Simulation summary

RuCu3Al8 (space group Pm-3m), neutral Ru-on-Al antisite, 24-atom cell
functional: DFT (r2SCAN)
DOS near E_F (about ±0.4 eV): 0.399 states/eV per atom

Ba5SnS6 (space group C2/m)
functional: hybrid DFT (HSE06)
formation enthalpy: -1.95 eV atom⁻¹

Zr4CaSr3O12 (space group P-42m)
functional: hybrid DFT (HSE06)
formation enthalpy: -3.44 eV atom⁻¹

NiCoIr2 (space group I-4m2), (100) surface, 5.4 Å thin film
functional: DFT (r2SCAN)
DOS near E_F (about ±0.2 eV): 1.081 states/eV per atom
spin polarization P close to the Fermi level: -19.04 %
maximum spin magnetic moment on a single atom: 2.162 Bohr magnetons

bismuth niobate (BiNbO4) (space group Cmc2_1), (110) surface, 3.8 Å thin film
functional: DFT-LDA
ionization energy: 7.18 eV

InGa3Se3S, sheet
functional: DFT-LDA
E_vac − E_CBM: 4.47 eV

IrBiSb (space group P-1), neutral Sb-on-Bi antisite, 36-atom cell
functional: ωB97X
theoretical largest gap near E_F: 4.614 eV
theoretical HOMO-LUMO energy gap ΔE_HL: 4.614 eV

RhTiSi (space group Pnma)
functional: rev-vdW-DF2
DOS near E_F (about ±0.4 eV): 0.735 states/eV per atom